CoSn2 (I4/mcm) by DFT-PBEsol -> electronic density of states near the Fermi level (within about 0.4 eV) 0.563 states/eV per atom